## montroydite (HgO) (Pnma), neutral interstitial Hg, 32-atom cell, Hg-rich
r2SCAN+rVV10 results
energy of formation: 2.64 eV

## Ba2AlTaO6 (P4/mmm), neutral Ta vacancy, 40-atom cell, from the pure elements
revPBE results
remark: doubtful: it includes the strain energy of another functional's geometry
energy of formation: 14.20 eV

## YNbO₄ (P2/c), neutral Y-site vacancy, 24-atom cell, from the pure elements
DFT (r2SCAN) results
remark: doubtful: it includes the strain energy of another functional's geometry
energy of formation: 15.63 eV

## In₃AsSb₂ (P3m1), neutral antisite As on the Sb sublattice (site 1 of 2), 24-atom cell, from the pure elements
PET-OMat-S (machine-learned potential) results
energy of formation: -0.21 eV

## Ga4SbAs3 (P3m1), neutral Sb vacancy, 32-atom cell, from the pure elements
PET-OMat-S (machine-learned potential) results
energy of formation: 1.95 eV

## K₆Si₂O₇ (P2₁/c), neutral O-site vacancy (site 2 of 4), 30-atom cell, from the pure elements
DFT-PBE results
energy of formation: 5.61 eV

## W2SSe2Te (P3m1), neutral Se vacancy (site 1 of 2), 24-atom cell, from the pure elements
MACE-MPA-0+D3(BJ) (machine-learned potential) results
energy of formation: 2.91 eV

## Bi₂Sb₂Se₃Te₃ (Cm), neutral antisite Bi on the Sb sublattice (site 1 of 2), 30-atom cell, from the pure elements
PBEsol+D3(BJ) results
remark: doubtful: it includes the strain energy of another functional's geometry
energy of formation: -0.31 eV